According to r²SCAN, neutral V_{Cs} in Cs2MgPb [Cmcm] (32-atom cell, from the pure elements) has an E_form of 1.17 eV.

At the r²SCAN level, a (11-20)-oriented BaGeAs surface [P-6m2] (18.3 Å film) shows a mean NN distance of 2.768 Å, a slab thickness between the outermost nuclei of 17.34 Å and a minimum distance between any two atoms of 2.438 Å.